Computed values

At the HSEsol level, hexagonal IrB (No. 194) shows a density of states N(E) averaged over approximately E<sub>F</sub> ± 0.2 eV of 0.112 states/eV per atom.

According to HISS, orthorhombic YNi<sub>4</sub>Ga (No. 65) (remark: without LO-TO splitting) has a highest-frequency Γ mode without LO–TO splitting of 319 cm^-1.

According to r2SCAN, tetragonal In<sub>3</sub>SbSe<sub>2</sub> (No. 139) has a lowest ω<sub>opt</sub>(Γ) (< 0 if imaginary) of 26.77 cm^-1.

According to HSE06, tetragonal Ru<sub>2</sub>IrNi<sub>2</sub>Al<sub>5</sub> (No. 99) (uniaxially strained by -3% along [100]) has a density of states N(E) averaged over approximately E<sub>F</sub> ± 0.2 eV of 0.275 states/eV per atom.